Simulation summary

We ran r²SCAN on Li2PaSnSe4 (P2/m) and found that its mean Bader basin volume (Li) is 4.3 Å³, its mean Bader basin volume (Pa) is 21.5 Å³, its mean Bader basin volume (Sn) is 22.9 Å³ and its mean Bader basin volume (Se) is 36.0 Å³. When Ir-193 Moessbauer spectrometry of SrScIr4 (F-43m) is calculated with r²SCAN, the quadrupole splitting (Ir) is -3.43 mm/s, the field gradient Vzz (Ir) is -22.3 ×10²¹ V/m² and the field gradient's asymmetry (Ir) is 0.00. When Lu2MoO6 (C2/c) is calculated with r²SCAN, the hole Frohlich coupling is 7.48. We ran r²SCAN on Ir2ZrIn (I4/mmm) and found that its magnetic moment is 0.0 μB per atom. We ran HSE on CoF3 (P3_121) and found that its calculated band gap is 4.3 eV. When Cr3Mn5 (Cmmm) is calculated with r2SCAN+SOC, the magnetic anisotropy constant is 0.0027 MJ/m³ and the magnetic anisotropy energy is 0.0002 meV per magnetic atom. We ran r²SCAN on the 193Ir Mössbauer spectrum of Sc2NiIrIn4 (Amm2) and found that its quadrupole splitting (Ir) is 1.06 mm/s, its field gradient Vzz (Ir) is 6.80 ×10²¹ V/m² and its field gradient's asymmetry (Ir) is 0.28. We ran r2SCAN+SOC on VFe3Ni4 (I4/mmm) and found that its magnetic anisotropy constant is -0.38 MJ/m³ and its magnetic anisotropy energy is -0.027 meV per magnetic atom. We ran r2SCAN with HSE06 band edges on a K-on-Mg antisite defect (KMg) in perovskite KMgF3 (Pm-3m) (under the most favorable growth conditions for the defect) (remark: further charges may be stable) and found that its formation energy with Fermi level at valence band top (charge 0) is 2.02 eV. In experiments on the interface of PbTe with CdTe, the valence band offset is 0.135 eV (in size, (111) face, PbTe on CdTe(111)B, photoemission) and the conduction band offset is 1.145 eV (in size, (111) face, PbTe on CdTe(111)B, photoemission). We ran r2SCAN+rVV10 with HSE06 band edges on the F-43m CdTe(100)/Fm-3m PbTe(100) heterojunction (remark: this method missed its lab check) and found that its valence offset (film less substrate) is -0.10 eV and its conduction offset (film less substrate) is 0.99 eV. When YTiSb (I4/mmm) is calculated with r2SCAN+SOC, the magnetic anisotropy constant is 0.013 MJ/m³ and the magnetic anisotropy energy is 0.0056 meV per magnetic atom. When the 193Ir Mössbauer spectrum of TaNbIr2 (P4/mmm) is calculated with r²SCAN, the quadrupole splitting (Ir) is 0.63 mm/s, the field gradient Vzz (Ir) is 4.07 ×10²¹ V/m² and the field gradient's asymmetry (Ir) is 0.12.